Pb4SnSe3TeS (Pm) by PET-OMAD-S (machine-learned potential) → bulk modulus 37 GPa
Pb4SeS3 (Cmmm) by r2SCAN meta-GGA → bulk modulus 56 GPa